Relaxed structures from a DFT study of these cases:
- N on O's site with added H near the interface of amorphous Al2O3 on amorphous In3GaZn2O8
- N on O's site near the interface of amorphous Al2O3 on amorphous In3GaZn2O8

They can include metastable forms and reference structures, such as a clean host or a free molecule. Learned potentials proposed many of the starting structures, and made any amorphous part.

A periodic cell (Al52Ga10HIn30NO157Zn20, charge +2), relaxed in r2SCAN:
271
Lattice="11 0 0 0 11 0 0 0 26.1985" pbc="T T T"
O 0.306 10.039 0.214
O 7.54 9.46 0.256
In 8.227 3.473 0.452
O 5.559 7.166 0.646
In 2.57 3.745 0.665
Zn 6.903 0.208 0.813
Zn 3.567 0.345 0.762
Ga 5.749 5.274 1.048
O 9.251 5.118 1.06
In 3.478 7.461 1.08
O 1.321 7.706 1.15
In 9.395 9.093 1.089
O 5.981 3.158 1.175
O 3.871 5.222 1.412
In 0.111 5.994 1.428
Zn 0.066 2.416 1.635
O 3.273 9.675 1.731
O 9.202 2.217 1.771
O 3.298 2.03 1.92
Zn 1.338 9.699 1.945
O 1.063 3.963 2.301
O 9.472 7.461 2.398
O 5.873 0.094 2.467
O 0.873 0.782 2.596
O 8.885 10.488 2.64
Zn 8.491 5.704 2.741
In 5.327 2.105 2.83
O 6.556 5.621 2.768
O 3.986 7.274 3.148
Zn 4.152 5.221 3.395
Ga 2.348 1.536 3.482
In 4.357 9.498 3.522
Ga 10.355 0.092 3.564
Zn 8.939 2.706 3.598
O 0.587 6.478 3.639
O 0.257 9.417 3.615
O 7.191 1.978 3.929
O 9.527 4.49 4.102
Ga 10.217 7.722 4.101
O 4.725 3.564 4.23
Zn 2.346 7.149 4.247
In 7.333 10.723 4.199
O 3.643 0.434 4.26
O 6.189 8.965 4.279
In 0.692 4.42 4.378
In 6.437 6.91 4.539
O 10.094 1.492 4.706
O 2.641 5.321 4.823
O 1.803 2.571 4.918
O 8.555 7.122 4.996
O 3.014 8.745 5.176
Zn 1.232 9.455 5.318
In 6.444 2.828 5.663
O 6.882 4.941 5.691
O 8.911 10.211 5.664
O 10.891 8.064 5.865
Zn 4.397 0.486 6.031
O 6.442 0.545 6.041
In 3.322 3.868 6.029
In 8.961 5.033 6.079
O 5.189 6.915 6.23
Zn 1.324 1.574 6.629
O 4.615 2.363 6.62
O 0.136 4.744 6.587
In 9.365 1.018 6.652
O 8.302 2.943 6.803
In 8.908 8.44 6.85
O 1.22 10.655 6.769
Zn 0.414 6.609 7.074
In 3.95 8.279 7.077
Zn 5.881 5.479 7.281
O 2.191 3.043 7.638
O 9.345 6.456 7.619
O 4.384 10.303 7.58
O 1.855 7.78 7.815
O 10.841 1.766 7.892
O 7.166 8.787 7.976
O 4.208 4.761 8.057
Ga 0.945 9.473 8.129
In 6.481 10.815 8.056
O 8.392 0.637 8.553
In 4.029 2.619 8.647
In 0.403 3.623 8.625
O 10.211 9.056 8.607
In 7.774 2.835 8.857
O 6.825 4.827 8.913
O 5.942 1.78 9.013
Zn 8.534 5.751 9.208
O 4.372 8.077 9.22
O 3.117 1.082 9.627
O 9.506 4.059 9.614
Zn 2.309 7.596 9.761
O 1.741 9.753 9.774
In 3.907 10.181 9.817
In 6.559 8.208 9.883
In 4.82 5.284 9.993
Zn 1.342 0.693 10.253
Ga 10.139 8.175 10.265
O 6.08 10.236 10.253
O 8.502 7.276 10.394
In 9.075 0.299 10.485
O 1.423 3.949 10.496
O 0.537 7.042 10.575
O 4.397 3.347 10.733
O 10.68 1.53 10.918
Zn 5.864 1.89 10.997
O 7.882 2.045 10.962
O 3.213 6.36 11.008
O 6.045 6.507 11.117
O 9.75 9.582 11.413
Ga 2.736 2.978 11.538
In 9.322 3.397 11.626
In 1.431 5.598 11.874
O 3.788 9.549 11.913
O 2.058 1.351 12.039
Zn 7.939 6.65 12.22
In 4.535 7.512 12.24
Zn 5.642 10.324 12.569
O 5.393 1.193 12.691
O 8.221 4.785 12.746
O 6.304 8.534 12.698
Ga 0.399 1.509 12.826
O 2.662 4.181 12.954
O 10.705 3.222 13.166
Ga 9.929 9.402 13.347
O 10.069 0.351 13.374
O 8.817 7.832 13.48
In 2.507 9.522 13.561
O 0.334 5.862 13.658
O 0.604 8.66 13.815
O 3.341 7.528 13.859
O 5.822 3.764 14.131
Ga 6.087 1.899 14.219
Zn 4.009 4.292 14.237
Al 7.625 4.21 14.344
O 7.885 2.362 14.439
Al 10.811 4.394 14.466
O 1.286 1.527 14.577
In 7.209 8.559 14.607
N 2.121 0.351 14.677
H 3.07 0.736 14.656
O 6.428 10.507 14.66
Al 0.628 7.176 14.804
O 9.248 9.777 15.147
In 9.178 0.901 15.258
O 9.306 4.481 15.389
O 7.223 5.694 15.372
O 4.059 5.693 15.73
Al 3.615 7.572 15.71
O 3.127 9.319 15.677
O 5.31 1.509 15.937
O 0.884 4.199 15.863
O 1.916 6.784 15.918
O 5.612 7.652 15.899
O 10.264 7.173 15.95
O 3.105 3.347 16.118
Al 1.3 2.448 16.182
Al 8.775 6.186 16.219
Al 6.164 10.993 16.321
Al 2.41 5.088 16.395
Al 5.714 5.815 16.359
Al 2.004 10.461 16.417
O 10.408 2.165 16.487
Al 9.819 8.831 16.512
O 8.141 8.027 16.741
O 7.827 0.308 16.872
O 0.383 9.694 16.912
Al 4.556 2.771 16.956
O 1.975 1.109 17.06
Al 9.484 3.524 17.217
O 5.656 4.147 17.194
O 5.502 9.752 17.382
Al 6.492 8.16 17.497
O 8.775 5.168 17.703
O 7.884 2.84 17.783
O 3.785 7.652 17.784
O 6.475 6.334 18.002
Al 7.117 4.436 18.173
O 2.318 5.234 18.189
O 2.627 10.19 18.219
Al 4.089 9.286 18.332
Al 7.84 1.193 18.385
O 4.177 2.018 18.486
Al 0.853 9.615 18.674
Al 2.495 1.175 18.796
Al 2.617 6.863 18.843
O 1.409 2.648 18.862
O 10.147 3.482 18.977
O 1.273 7.957 19.103
O 6.398 0.572 19.174
Al 1.137 4.357 19.249
O 6.762 8.498 19.244
O 10.108 9.1 19.169
O 9.302 0.892 19.344
O 0.025 5.721 19.43
O 0.793 0.229 19.525
Al 10.849 1.881 19.495
Al 7.15 6.779 19.724
Al 9.371 5.014 19.827
O 7.408 4.715 19.907
Al 10.616 7.421 19.869
Al 5.029 1.534 20.006
O 8.881 6.796 19.97
O 4.473 9.326 20.123
Al 9.434 10.342 20.229
Al 6.322 9.964 20.294
O 3.368 6.699 20.447
O 3.284 0.898 20.453
O 1.837 4.311 20.943
O 5.867 6.377 20.897
O 5.862 2.813 21
O 7.93 10.194 21.042
O 0.385 1.92 21.247
Al 4.76 7.753 21.247
Al 0.922 0.2 21.448
O 5.505 0.341 21.388
Al 6.079 4.619 21.358
O 9.788 4.615 21.542
O 2.029 9.802 21.518
Al 3.746 10.467 21.486
O 0.086 7.439 21.58
Al 2.919 5.522 21.681
O 10.383 10.385 21.689
O 6.109 8.781 21.935
Al 1.322 3.076 22.118
O 4.319 4.575 22.24
Al 6.472 1.647 22.334
Al 1.625 8.152 22.376
Al 0.031 5.752 22.471
O 3.566 8.195 22.546
Al 7.494 9.566 22.643
O 8.134 2.281 22.69
O 7.134 4.84 22.844
O 1.8 6.305 22.788
Al 8.791 4.109 22.948
O 2.715 2.413 23.035
O 0.551 4.041 23.322
O 3.918 10.871 23.3
O 0.972 0.418 23.39
Al 10.39 9.997 23.401
O 6.954 0.065 23.541
Al 4.104 3.388 23.543
O 8.922 8.896 23.453
O 5.541 2.363 23.708
O 9.721 5.877 23.695
O 0.682 8.805 23.845
Al 2.599 0.839 23.876
O 4.941 6.394 24.134
Al 4.091 7.875 24.194
Al 8.546 1.55 24.276
Al 6.503 5.738 24.255
Al 9.19 7.369 24.4
Al 5.358 10.774 24.35
O 9.796 0.313 24.55
O 9.295 3.354 24.604
O 7.501 7.102 24.841
O 5.338 9.065 24.804
Al 0.03 3.816 24.974
O 3.981 3.365 25.325
O 2.762 8.037 25.326
Al 0.474 0.577 25.369
O 2.289 0.585 25.549
Al 5.656 2.555 25.612
O 6.573 4.591 25.606
Al 0.965 8.38 25.61
O 7.436 1.758 25.666
O 5.152 0.73 25.841
O 10.217 7.734 25.784
Al 6.51 8.203 25.826
O 0.394 2.296 25.867
O 0.993 4.915 25.97

A periodic cell (Al52Ga10HIn30NO157Zn20), relaxed in r2SCAN:
271
Lattice="11 0 0 0 11 0 0 0 26.1985" pbc="T T T"
O 7.533 9.479 0.245
O 0.326 10.077 0.206
In 8.248 3.525 0.374
In 2.555 3.747 0.642
O 5.545 7.176 0.628
Zn 6.907 0.239 0.787
Zn 3.582 0.34 0.757
O 9.228 5.183 1.015
Ga 5.735 5.284 1.034
O 5.973 3.203 1.139
In 3.464 7.463 1.091
In 9.391 9.107 1.07
O 1.309 7.741 1.151
O 3.856 5.223 1.418
In 0.092 6.032 1.405
Zn 0.048 2.409 1.62
O 9.176 2.244 1.7
O 3.273 9.679 1.738
O 3.3 2.025 1.926
Zn 1.333 9.713 1.957
O 1.044 3.967 2.268
O 5.86 0.115 2.434
O 9.46 7.495 2.412
O 0.869 0.782 2.571
O 8.878 10.501 2.59
O 6.536 5.634 2.747
Zn 8.476 5.717 2.725
In 5.348 2.129 2.783
O 3.925 7.273 3.163
Zn 4.127 5.184 3.413
Ga 10.345 0.075 3.531
Ga 2.35 1.518 3.484
Zn 8.879 2.725 3.524
O 0.58 6.503 3.617
In 4.284 9.441 3.571
O 0.28 9.432 3.672
O 7.169 1.965 3.941
O 9.456 4.496 4.026
Ga 10.221 7.735 4.122
In 7.286 10.695 4.142
O 4.72 3.522 4.212
O 6.161 8.923 4.212
O 3.535 0.33 4.306
In 0.658 4.424 4.318
Zn 2.313 7.111 4.299
O 10.048 1.501 4.606
In 6.438 6.881 4.551
O 2.665 5.272 4.821
O 1.78 2.553 4.905
O 8.564 7.125 5.013
O 2.941 8.684 5.272
Zn 1.19 9.488 5.442
In 6.337 2.872 5.631
O 8.877 10.156 5.576
O 6.891 4.983 5.658
O 10.862 8.081 5.932
Zn 4.371 0.45 6.048
O 6.399 0.475 6.003
In 8.986 4.98 6.085
In 3.173 3.854 6.169
O 5.182 6.903 6.241
O 0.128 4.853 6.315
In 9.189 1.046 6.479
Zn 1.201 1.574 6.568
O 4.539 2.328 6.6
O 8.146 2.953 6.76
In 8.888 8.381 6.819
O 1.131 10.637 6.95
Zn 0.4 6.559 7.11
In 3.896 8.186 7.136
Zn 5.928 5.481 7.3
O 10.621 2.055 7.505
O 4.381 10.227 7.599
O 9.379 6.426 7.702
O 2.156 2.835 7.758
O 4.221 4.69 8.011
O 1.751 7.732 7.994
O 7.23 8.71 8.004
In 6.504 10.74 8.02
Ga 0.912 9.455 8.321
O 8.417 0.552 8.39
In 4.053 2.522 8.679
O 6.014 1.716 8.935
In 7.838 2.802 8.863
O 6.877 4.875 8.913
O 10.189 9.183 9.017
In 0.403 3.05 9.108
O 4.469 7.911 9.197
Zn 8.68 5.643 9.341
O 9.479 3.881 9.767
In 4.024 10.033 9.804
O 3.366 0.997 9.902
In 6.645 8.06 9.907
O 1.877 9.642 9.899
In 4.761 5.299 9.962
Zn 2.248 7.572 9.959
In 9.363 0.1 10.171
O 6.156 10.1 10.209
O 10.967 1.348 10.361
O 1.816 3.867 10.395
Zn 1.639 0.508 10.644
O 8.559 7.185 10.624
Ga 10.13 8.176 10.64
O 4.624 3.321 10.679
O 8.004 1.674 10.871
Zn 5.975 1.779 10.932
O 3.201 6.333 11.074
O 0.558 7.128 11.061
O 6.04 6.421 11.17
Ga 3.026 2.943 11.574
O 9.907 9.704 11.729
In 9.201 2.94 11.935
In 1.394 5.331 11.924
O 3.895 9.41 11.904
O 2.222 1.451 12.271
Zn 5.788 10.234 12.347
Zn 7.819 6.359 12.381
In 4.601 7.392 12.352
O 10.873 3.859 12.54
O 5.395 1.048 12.572
O 7.876 4.428 12.672
O 6.458 8.493 12.674
H 0.548 7.797 12.796
O 2.9 4.21 12.885
O 10.098 1.169 13.329
Ga 10.551 10.142 13.471
Ga 0.98 1.524 13.597
O 0.594 8.314 13.632
In 2.713 9.542 13.608
O 0.795 5.718 14.008
O 3.459 7.582 13.99
O 5.501 3.487 14.134
O 8.44 6.99 14.104
Ga 5.917 1.622 14.23
Al 7.205 3.994 14.247
Al 10.977 4.209 14.258
N 1.188 10.787 14.311
O 7.7 2.268 14.401
Zn 3.801 4.25 14.497
In 7.259 8.647 14.603
O 6.358 10.585 14.711
O 0.993 2.883 14.794
O 9.352 9.928 14.88
Al 0.666 7.096 15.022
O 9.545 4.385 15.244
In 9.146 1.126 15.353
O 7.087 5.285 15.469
Al 8.809 6.021 15.683
O 3.099 9.409 15.732
Al 3.661 7.642 15.842
O 4.011 5.744 15.867
O 5.632 7.651 15.92
O 5.252 1.519 16.037
O 10.2 7.265 15.96
Al 1.756 10.493 16.147
O 1.934 6.918 16.185
O 3.017 3.504 16.322
Al 6.169 0.047 16.409
Al 5.686 5.823 16.448
Al 9.73 8.932 16.371
Al 1.244 2.639 16.597
O 10.406 2.106 16.74
Al 2.377 5.214 16.688
O 8.034 8.549 16.675
O 2.034 1.08 16.804
O 7.848 0.4 16.877
O 0.278 9.718 16.906
Al 4.535 2.833 17.017
O 0.682 4.382 16.983
Al 9.762 3.769 17.177
O 5.616 4.186 17.373
O 5.478 9.813 17.423
O 8.83 5.306 17.464
Al 6.499 8.252 17.496
O 8.027 2.951 17.723
O 3.834 7.747 17.854
Al 7.262 4.52 18.044
O 6.553 6.433 17.976
O 2.578 10.258 18.262
Al 7.882 1.339 18.368
O 2.53 5.331 18.441
Al 4.057 9.398 18.35
O 4.127 1.986 18.483
Al 0.825 9.653 18.646
Al 2.49 1.097 18.701
O 1.41 2.601 18.676
Al 2.671 6.986 18.945
Al 1.057 4.42 19.032
O 10.194 3.583 19.07
O 6.426 0.672 19.156
O 1.296 8.036 19.151
O 10.122 9.156 19.242
O 6.783 8.565 19.261
O 9.281 0.972 19.384
Al 10.836 1.928 19.44
O 0.028 5.817 19.444
O 0.752 0.27 19.487
Al 7.183 6.835 19.688
O 7.476 4.78 19.834
Al 9.407 5.087 19.889
Al 10.621 7.494 19.891
Al 5.008 1.579 19.989
O 8.893 6.859 20.029
O 4.498 9.398 20.143
Al 9.437 10.418 20.237
Al 6.341 10.038 20.268
O 3.256 0.92 20.456
O 3.399 6.826 20.541
O 1.813 4.335 20.859
O 5.902 6.43 20.875
O 5.868 2.874 20.963
O 7.932 10.262 21.053
O 0.415 1.963 21.194
Al 6.114 4.675 21.286
Al 4.799 7.808 21.289
Al 0.937 0.251 21.39
O 5.52 0.405 21.381
O 2.018 9.845 21.523
Al 3.739 10.499 21.487
O 9.798 4.666 21.586
Al 2.905 5.524 21.613
O 0.096 7.487 21.613
O 10.387 10.471 21.7
O 6.129 8.827 21.983
Al 1.335 3.131 22.053
O 4.323 4.616 22.2
Al 6.466 1.72 22.289
Al 1.653 8.187 22.367
Al 0.058 5.793 22.479
O 3.583 8.311 22.576
Al 7.526 9.61 22.639
O 8.132 2.311 22.674
O 7.147 4.873 22.811
O 1.837 6.331 22.768
Al 8.79 4.115 22.942
O 2.719 2.454 23.001
O 0.591 4.07 23.304
O 3.934 10.935 23.295
O 0.972 0.463 23.408
O 8.954 8.938 23.45
Al 10.432 10.045 23.392
Al 4.103 3.436 23.503
O 6.994 0.109 23.564
O 5.545 2.411 23.681
O 9.773 5.915 23.736
Al 2.605 0.894 23.863
O 0.711 8.843 23.851
O 4.959 6.453 24.098
Al 8.496 1.507 24.239
Al 6.512 5.778 24.215
Al 4.092 7.923 24.201
Al 5.37 10.812 24.336
Al 9.206 7.411 24.39
O 9.796 0.339 24.558
O 9.308 3.379 24.582
O 7.51 7.138 24.823
O 5.329 9.113 24.825
Al 0.043 3.858 24.942
Al 0.491 0.618 25.35
O 3.974 3.404 25.295
O 2.768 8.05 25.342
O 2.312 0.633 25.544
O 7.425 1.796 25.642
Al 5.652 2.597 25.58
O 6.565 4.624 25.566
Al 0.975 8.423 25.61
O 5.155 0.772 25.826
O 10.222 7.775 25.786
Al 6.502 8.221 25.816
O 0.422 2.342 25.854
O 0.994 4.956 25.959

A periodic cell (Al52Ga10HIn30NO157Zn20), relaxed in r2SCAN:
271
Lattice="11 0 0 0 11 0 0 0 26.1985" pbc="T T T"
O 7.545 9.484 0.244
O 0.337 10.079 0.207
In 8.247 3.53 0.391
In 2.563 3.745 0.649
O 5.545 7.175 0.618
Zn 6.931 0.248 0.797
Zn 3.596 0.343 0.765
O 9.24 5.185 1.012
Ga 5.739 5.285 1.038
O 5.983 3.201 1.142
In 3.467 7.462 1.095
In 9.4 9.108 1.077
O 1.313 7.743 1.153
O 3.863 5.221 1.421
In 0.103 6.029 1.414
Zn 0.052 2.408 1.63
O 9.18 2.244 1.706
O 3.277 9.68 1.736
O 3.302 2.028 1.928
Zn 1.339 9.72 1.965
O 1.048 3.969 2.27
O 5.868 0.117 2.429
O 9.466 7.494 2.41
O 0.872 0.783 2.582
O 8.881 10.507 2.589
O 6.551 5.637 2.739
Zn 8.49 5.715 2.728
In 5.35 2.128 2.789
O 3.933 7.268 3.16
Zn 4.127 5.185 3.423
Ga 10.343 0.074 3.547
Ga 2.355 1.523 3.492
Zn 8.88 2.722 3.534
O 0.58 6.499 3.615
In 4.29 9.444 3.568
O 0.279 9.431 3.67
O 7.17 1.963 3.947
O 9.461 4.494 4.029
Ga 10.221 7.734 4.122
O 4.725 3.525 4.213
O 6.165 8.924 4.213
In 7.288 10.697 4.15
O 3.559 0.344 4.296
In 0.66 4.421 4.325
Zn 2.314 7.11 4.29
In 6.448 6.878 4.544
O 10.05 1.505 4.616
O 2.662 5.272 4.825
O 1.782 2.554 4.913
O 8.566 7.128 5.008
O 2.938 8.697 5.24
Zn 1.187 9.488 5.446
In 6.336 2.871 5.639
O 8.886 10.162 5.572
O 6.9 4.979 5.657
O 10.86 8.081 5.927
Zn 4.376 0.449 6.049
O 6.404 0.478 6.013
In 8.987 4.973 6.094
In 3.169 3.861 6.185
O 5.161 6.867 6.202
O 0.129 4.852 6.319
In 9.191 1.047 6.495
Zn 1.197 1.582 6.584
O 4.534 2.326 6.603
O 8.14 2.95 6.774
In 8.894 8.385 6.822
O 1.117 10.643 6.948
Zn 0.394 6.559 7.115
In 3.896 8.166 7.096
Zn 5.931 5.481 7.298
O 10.617 2.072 7.514
O 4.386 10.197 7.574
O 9.375 6.425 7.698
O 2.153 2.84 7.773
O 1.771 7.752 7.93
O 4.221 4.687 8.011
O 7.219 8.703 7.98
In 6.502 10.738 8.031
Ga 0.894 9.453 8.315
O 8.415 0.544 8.402
In 4.05 2.513 8.685
In 7.829 2.801 8.879
O 6.873 4.899 8.919
O 6.01 1.714 8.952
O 10.172 9.184 9.009
In 0.389 3.075 9.122
O 4.483 7.846 9.151
Zn 8.702 5.646 9.352
O 9.459 3.876 9.779
In 3.997 9.973 9.757
O 3.382 0.945 9.859
Zn 2.227 7.507 9.88
In 6.649 8.021 9.875
O 1.852 9.618 9.898
In 4.741 5.317 9.96
In 9.367 0.093 10.187
O 6.125 10.053 10.193
O 10.968 1.349 10.361
O 1.785 3.923 10.399
Zn 1.655 0.527 10.598
O 8.546 7.184 10.638
Ga 10.153 8.144 10.639
O 4.592 3.326 10.679
O 0.498 6.943 10.724
O 7.992 1.666 10.88
Zn 5.957 1.8 10.954
O 3.194 6.372 11.094
O 6.034 6.415 11.189
Ga 2.976 3.016 11.573
O 9.919 9.671 11.726
In 1.34 5.417 11.945
O 3.852 9.376 11.861
In 9.19 2.933 11.961
O 2.201 1.494 12.236
Zn 5.735 10.224 12.275
Zn 7.811 6.327 12.379
In 4.603 7.387 12.366
O 10.834 3.939 12.538
O 5.402 1.026 12.588
O 7.823 4.394 12.691
O 6.421 8.519 12.698
O 2.892 4.286 12.87
O 10.045 1.275 13.313
In 2.488 9.399 13.409
Ga 0.913 1.528 13.521
Ga 10.575 9.906 13.494
O 0.617 8.313 13.665
O 3.494 7.653 14.03
O 0.863 5.673 14.089
O 8.402 6.983 14.109
O 5.444 3.431 14.179
N 1.158 10.802 14.25
Ga 5.891 1.56 14.27
Al 7.142 3.957 14.257
Al 10.982 4.198 14.267
O 7.649 2.247 14.461
Zn 3.733 4.178 14.501
In 7.245 8.666 14.598
O 0.998 2.855 14.774
O 6.309 10.58 14.806
O 9.332 9.922 14.879
Al 0.647 7.128 14.976
In 9.167 1.132 15.315
O 9.548 4.373 15.255
O 7.067 5.259 15.472
Al 8.798 6.004 15.671
O 3.138 9.513 15.743
Al 3.672 7.567 15.847
H 3.955 10.027 15.84
O 3.991 5.722 15.87
O 5.603 7.635 15.929
O 10.182 7.255 15.956
O 5.24 1.495 16.101
Al 1.627 10.571 16.052
O 1.931 6.982 16.174
O 2.999 3.499 16.331
Al 9.709 8.916 16.373
Al 6.234 0.08 16.507
Al 5.673 5.795 16.452
Al 1.242 2.64 16.584
O 10.412 2.102 16.738
Al 2.332 5.233 16.665
O 8.004 8.559 16.676
O 2.03 1.069 16.797
O 7.92 0.396 16.906
O 0.282 9.717 16.886
Al 4.519 2.835 17.038
O 0.673 4.384 16.973
Al 9.759 3.769 17.164
O 5.607 4.181 17.393
O 5.424 9.811 17.402
O 8.822 5.306 17.464
Al 6.473 8.237 17.488
O 8.029 2.954 17.733
O 3.824 7.759 17.854
Al 7.262 4.519 18.049
O 6.542 6.427 17.975
O 2.605 10.266 18.305
Al 7.912 1.35 18.387
O 2.518 5.34 18.419
Al 4.063 9.386 18.428
O 4.113 1.997 18.509
Al 0.848 9.662 18.638
Al 2.491 1.094 18.724
O 1.414 2.601 18.67
Al 2.667 6.983 18.947
Al 1.055 4.422 19.027
O 6.425 0.663 19.121
O 10.203 3.591 19.067
O 1.301 8.043 19.147
O 6.758 8.567 19.248
O 10.134 9.169 19.224
O 9.293 0.989 19.417
Al 10.846 1.939 19.448
O 0.032 5.826 19.436
O 0.759 0.276 19.486
Al 7.181 6.835 19.684
O 7.481 4.788 19.836
Al 9.41 5.097 19.88
Al 10.626 7.503 19.884
Al 5.016 1.58 19.998
O 8.894 6.874 20.015
O 4.508 9.39 20.183
Al 9.457 10.421 20.24
Al 6.353 10.029 20.287
O 3.26 0.921 20.483
O 3.407 6.827 20.539
O 1.817 4.338 20.853
O 5.909 6.43 20.879
O 5.888 2.87 20.964
O 7.948 10.251 21.048
O 0.429 1.968 21.197
Al 6.123 4.673 21.291
Al 4.81 7.799 21.314
Al 0.953 0.256 21.4
O 5.542 0.405 21.371
O 2.025 9.842 21.523
Al 3.743 10.497 21.507
O 9.804 4.678 21.577
Al 2.911 5.524 21.61
O 0.1 7.494 21.607
O 10.402 10.472 21.703
O 6.15 8.823 21.986
Al 1.344 3.139 22.057
O 4.33 4.614 22.193
Al 6.486 1.717 22.3
Al 1.657 8.19 22.37
Al 0.06 5.8 22.473
O 3.591 8.316 22.585
Al 7.54 9.615 22.646
O 8.149 2.32 22.677
O 7.156 4.878 22.814
O 1.84 6.334 22.761
Al 8.805 4.135 22.945
O 2.726 2.467 23.008
O 0.589 4.076 23.303
O 3.948 10.946 23.299
O 0.991 0.467 23.405
Al 10.444 10.051 23.398
Al 4.115 3.444 23.508
O 8.966 8.945 23.456
O 6.995 0.114 23.554
O 5.556 2.418 23.681
O 9.77 5.92 23.728
Al 2.619 0.907 23.869
O 0.72 8.845 23.853
O 4.967 6.455 24.077
Al 6.52 5.782 24.219
Al 4.1 7.923 24.21
Al 8.534 1.544 24.25
Al 5.383 10.815 24.344
Al 9.212 7.415 24.394
O 9.815 0.351 24.557
O 9.32 3.385 24.586
O 7.515 7.144 24.825
O 5.337 9.115 24.827
Al 0.056 3.861 24.949
O 3.984 3.408 25.297
O 2.773 8.046 25.345
Al 0.506 0.621 25.359
O 2.325 0.637 25.548
O 7.439 1.802 25.64
Al 5.663 2.6 25.582
O 6.569 4.628 25.567
Al 0.981 8.424 25.615
O 5.166 0.777 25.828
O 10.229 7.779 25.785
Al 6.511 8.227 25.823
O 0.432 2.344 25.86
O 1.007 4.959 25.959
